triclinic Nb12Li11O36 (space group P1)
functional: r2SCAN meta-GGA
depth of the other spin channel's band edge below the valence band maximum: 0.13 eV
opposite-spin conduction band edge above the CBM: 2.51 eV